First-principles data

According to transition-state theory on ωB97M-V//PBE0-D3(BJ) with Lindemann falloff, the gas-phase reaction NCCHO → HCN + CO (remark: this method missed its lab check on main-group rates) has a log10(k/s⁻¹) at 300 °C and 100 Pa N2 of -11.4.

According to rev-vdW-DF2, the (110) facet of CsCl-type RuSi, Ru/Si-terminated, with adsorbed PF3 (supercell area of 0.97 nm²) has a work function of the adsorbate-covered surface at 4.1 per nm² of 5.29 eV, a layer-averaged Bader charge of the adsorbates at a surface density of 4.1 nm⁻² of -0.01 e, a work function of the adsorbate-covered surface at 5.1 per nm² of 5.31 eV, a layer-averaged Bader charge of the adsorbates at a surface density of 5.1 nm⁻² of -0.02 e, a work function of the adsorbate-covered surface at 6.2 per nm² of 5.31 eV and a layer-averaged Bader charge of the adsorbates at a surface density of 6.2 nm⁻² of -0.03 e.

According to a collision-limit estimate on PBE0-D3(BJ), the gas-phase reaction SeCl(NHtBu) → SeCl + NHtBu (remark: not checked against measurements) has a maximum possible log10 k∞ at 200 °C, k∞ in s⁻¹ of -8.7, a maximum possible log10 k∞ at 300 °C, k∞ in s⁻¹ of -3.9 and a maximum possible log10 k∞ at 400 °C, k∞ in s⁻¹ of -0.5.

At the PBEsol ΔSCF on r²SCAN geometries level, W on In's site next to Zn on Ga's site in InGaZnO4 in P2/m (Ga and Zn ordered in rows, charge +2, on the In site with 6 O at 2.15 to 2.21 Å, atom: O with 1 W at 1.84 Å, 1 Zn at 2.16 Å and 1 In at 2.30 Å, 1.8 Å from the defect) (remark: such values missed their lab check) shows an oxygen 1s core-electron binding energy minus its value at the same site in the defect-free lattice of 1.11 eV and an O 1s binding energy minus its site-averaged value in the defect-free lattice of 0.98 eV.

According to ωB97X-D3(BJ), gaseous Si(SiH3)Cl (name: chloro(silyl)silicon) has a Hirshfeld partial charge on the central silicon atom of 0.18 e, a summed Hirshfeld charge of the atoms in the silyl ligand of -0.06 e and a Cl partial atomic charge (Hirshfeld) of -0.12 e.

According to HSE06 on r²SCAN geometries, a Ga atom (bonded to 4 O; 3.76 Å from the defect) (the higher in coupling of 2 such) at interstitial H (charge -1; as H on metal; nearest metals In at 1.9 Å, In at 2.0 Å, In at 3.2 Å, In at 3.4 Å and In at 3.5 Å) in indium gallium oxide (amorphous, 3 In per 1 Ga) (remark: such values missed their lab check; a learned potential made the glass; usually not the lowest form at this charge) has a ⁷¹Ga quadrupole coupling constant (C_Q) of 16.0 MHz.

According to HSE06 on r²SCAN geometries, H-doped SnO2 (P42/mnm, 3.12% of O sites substituted, 1.7×10²¹ cm⁻³) (periodic charge-neutral doping, pristine r2SCAN lattice constants, SOC not included) (remark: this method missed its lab check) has a rigid-band optical mass m*_opt along c of the undoped crystal at matched electron density of 0.376 mₑ and a rigid-band optical mass m*_opt perpendicular to c of the undoped crystal at matched electron density of 0.463 mₑ.

According to ωB97M-V//ωB97X-D3(BJ), gaseous ZnCl2(NMe3) (name: dichloro(trimethylamine)zinc) has a Zn 4s weight in the excess-electron MO of the relaxed anion of 53 %, a Cl 3p weight in the excess-electron MO of the relaxed anion of 16 %, an excess-electron orbital weight outside the occupied free-atom shells (relaxed anion) of 23 % and a √⟨r²⟩ of the excess-electron orbital at the anion's equilibrium structure of 2.1 Å.